Computed values

DD-PBE0 on HSE06 geometries predicts that an O-for-N substitution paired with a Li-for-Al substitution (O_N–Li_Al) in wurtzite AlN (P6_3mc, #186) (charge 0, spin 1/2, about Cs symmetry, nucleus: N with 3 Al at 1.89 Å and 1 Li at 2.35 Å, with the most spin) has an isotropic ¹⁴N hfcc of 20.5 MHz, a ¹⁴N anisotropic hyperfine constant b (A∥ = a + 2b) of 34.3 MHz, a C_Q(¹⁴N) of 5.43 MHz and a Voronoi spin population of the atom of 0.734 electrons.